Computed values

Crystal & Space group & Theory & D(E$_{F}$) [per eV per atom] \\
\hline
Ti$_{6}$Pt$_{5}$Cu & C2/m & r2SCAN & 0.66 \\